DFT results

Pb2TiNbO6 (P4/mmm) by AM05 → D(E) averaged from about 0.2 eV below to about 0.2 eV above E_F 0.233 states/eV per atom
rhombohedral ordered In0.5Ga0.5O (R3m) by PW91 → D(E) averaged from about 0.2 eV below to about 0.2 eV above E_F 0.129 states/eV per atom